Tl4TeO5 (space group P-1) was studied in r2SCAN, where its field gradient Vzz (Te) equals -13.6 ×10²¹ V/m² and its field gradient's asymmetry (Te) equals 0.18.